Calculated properties

CsVI$_3$ [P6$_3$/mmc], (10$\bar{1}$0) surface plane, 20.7 Å slab
functional: HSE06
remark: not the ground state
largest on-site spin moment: 2.817 μB

Rb$_3$AuSn$_4$ [Pmmn], (100) surface plane, 10.6 Å slab
functional: HISS
computed VBM–CBM gap: 0.45 eV

Cs$_4$KH$_5$ [R$\bar{3}$m], (11$\bar{2}$0) surface plane, 4.3 Å slab
functional: r²SCAN
EA: 0.42 eV

tantalum dihydride, film with its surfaces parallel to the (111) planes, ~10 Å thick, outermost H replaced by Cl
functional: PBEsol
work function Φ: 3.56 eV

ZrPdIn2 [Cmcm], (010) surface, 10.4 Å film
functional: r2SCAN+rVV10
average DOS within approximately ±0.2 eV of the Fermi level: 0.532 states/eV per atom

MgZr$_3$O [Pm$\bar{3}$m]
functional: HSE06
computed energy of the lowest unoccupied state relative to the highest occupied state: 0.000 eV

SrCu$_2$AsSb [P4/nmm], (100) surface plane, 4.4 Å slab
functional: HSEsol
average DOS within approximately ±0.2 eV of the Fermi level: 0.271 states/eV per atom

La$_2$PbSnO$_6$ [R3]
functional: PBEsol
formation energy: -2.47 eV atom⁻¹

Pb$_6$SnTe$_7$ [R$\bar{3}$], Bi incorporated on the Te sublattice (next to 5 Pb and 1 Sn), 1 in every 14 substituted
functional: r²SCAN
remark: doubtful: the cells may differ in a second way, such as a distortion that only some of them made, so their differences needn't come from the stated change
ΔE$_{sub}$: 1.38 eV

Ge5Si [P-6m2]
functional: HSE06
computed maximum gap around the Fermi energy: 0.632 eV
computed energy of the lowest unoccupied state relative to the highest occupied state: 0.632 eV

ZrRu$_2$Si$_2$ [I4/mmm], (100) surface plane, 6.1 Å slab
functional: HISS
average DOS within approximately ±0.2 eV of the Fermi level: 0.425 states/eV per atom

TlSe-type InGaSe$_2$, Cd incorporated on the Ga sublattice, 1 in every 8 substituted
functional: PBEsol
ΔE$_{sub}$: 0.65 eV

Au$_2$Cu$_3$ [R$\bar{3}$m]
functional: PET-MAD-S 1.6 (machine-learned potential)
formation energy: 0.09 eV atom⁻¹

AgTl$_3$Te$_2$ [P2$_1$/c], Hg incorporated on the Tl sublattice (12-fold site), 1 in every 12 substituted
functional: LDA
remark: doubtful: it includes the strain energy of another functional's geometry
ΔE$_{sub}$: 0.75 eV

Mo$_4$STe$_7$ [P1], neutral vacant Mo site (site 4 of 4), 24-atom simulation cell, with respect to the elemental phases
functional: HSE06
remark: doubtful: it includes the strain energy of another functional's geometry
defect formation energy: 3.63 eV

ZrNb$_2$Al [P4/mmm], In incorporated on the Al sublattice, 1 in every 8 substituted
functional: PBEsol
average DOS within approximately ±0.4 eV of the Fermi level: 0.944 states/eV per atom